DFT results

a-InGaZnO4 model prepared by cooling at 3 K/ps, O atom (bonded to 1 In, 1 Ga and 1 Zn; 2.90 Å from the defect) at an O vacancy holding one H (charge +1; as H on metal; the missing O was bonded to 2 In and 1 Zn; nearest metals Zn at 1.8 Å, In at 2.1 Å, In at 2.1 Å, Ga at 3.3 Å and Zn at 3.5 Å) by r2SCAN (remark: such values missed their lab check; a learned potential made the glass) → ¹⁷O quadrupole coupling constant (C_Q) 5.69 MHz, quadrupolar asymmetry parameter ηQ 0.33